Calculated properties

PBEsol ΔSCF on r2SCAN+rVV10 geometries gives a surface Cu atom (bonded to 9 Cu, and to N of the adsorbate; 0.3 Å above the adsorbate-free surface's top heavy atom; one of 2 alike) beside intact adsorbed HfCp(NMe2)3 on pristine copper (100) substrate (adsorbed at an areal density of 0.99/nm²) (remark: its lab check passed, but had no case like this) a core-level Cu 2p3/2 binding energy (from the Fermi level, calibrated to one measured line) of 932.51 eV and a core-level Cu 2p3/2 binding-energy shift (relative to the substrate's own line) of -0.30 eV.